First-principles data

LAK on r2SCAN geometries run on amorphous-phase InGaZnO4, O atom (bonded to 2 In and 1 Ga; 3.40 Å from the defect) at an O vacancy holding one H (charge +1; as H on metal; the missing O was bonded to 3 In and 1 Zn; nearest metals Zn at 1.8 Å, In at 2.1 Å, In at 2.4 Å, In at 2.5 Å and Ga at 3.6 Å) (remark: such values missed their lab check; a learned potential made the glass) finished: quadrupole coupling C_Q of ¹⁷O = 4.77 MHz